Calculated properties

1. Ta(NH3)Cp(CO)4 adsorbed on N-terminated ε-TaN(10-11): rev-vdW-DF2 d_min(Ta–N), adsorbate Ta to surface N 2.17 Å, minimum Ta(ads)-Ta(surf) bond distance 2.84 Å, d_min(C–Ta), adsorbate C to surface Ta 2.21 Å, d_min(O–Ta), adsorbate O to surface Ta 2.03 Å, largest C-C bond length inside the adsorbate 1.47 Å, longest Ta-C bond length in the adsorbate 2.41 Å